{"formula": "m-hafnium dioxide", "case": "Co interstitial defect", "xc": "DFT-HSE06", "nearest-neighbour distance dNN of Co (neighbour: O), charge +3 [Å]": 1.82, "nearest-neighbour distance dNN of Co (neighbour: O), charge +2 [Å]": 1.87, "nearest-neighbour distance dNN of Co (neighbour: O), charge +1 [Å]": 2.00, "nearest-neighbour distance dNN of Co (neighbour: O), charge 0 [Å]": 1.91, "nearest-neighbour distance dNN of Co (neighbour: O), charge -1 [Å]": 1.88}
{"formula": "tetragonal PbTiO3", "sg": "P4mm", "case": "Co on Pb's site", "xc": "DFT-r2SCAN", "nearest-neighbour distance dNN of Co (neighbour: O), charge +1 [Å]": 1.82, "magnitude of the Co displacement from its lattice site for defect charge +1 [Å]": 1.32}